{"formula": "Hg2ZnCdTe4", "sg": "P-42m", "case": "+3% strain along [001], no Poisson relaxation", "xc": "DFT-PBEsol", "energy relative to the unstrained cell [meV/atom]": 4.703, "uniaxial stress, positive in tension [GPa]": 1.667}
{"formula": "SnZnS3", "sg": "R3c", "xc": "PBE+D3(BJ)", "calculated band gap [eV]": 0.49}